With PBEsol, we obtain for a neutral Sb vacancy in Zr5Sb3Se (space group P63/mcm) (36-atom cell, from the pure elements) a formation energy of 3.3 eV.

Calculations on a neutral Ta vacancy (site 1 of 7) in Ta7NbN4 (space group P3m1) (48-atom cell, from the pure elements) with HSE06 (remark: doubtful: it includes the strain energy of another functional's geometry) yield a formation energy of 2.6 eV.